DFT results

crystal; case; method; remark; calculated E_g(doped) − E_g(undoped), taken between host-like band edges [eV]
P-doped ZnO (P63mc, 6.25% of Zn sites substituted, 2.6×10²¹ cm⁻³); periodic array of neutral dopants, undoped r2SCAN lattice, site symmetry m, no SOC; LAK on r2SCAN geometries; the same calculation in HSE06 missed its lab check; 0.557
Sn-doped GaSb (F-43m, 5.5×10²⁰ cm⁻³, 3.12% of Sb sites substituted); periodic dopant array, charge state q = 0, cell fixed to the undoped r2SCAN+rVV10 lattice, no SOC; DFT-r2SCAN; the same calculation in HSE06 missed its lab check; -0.021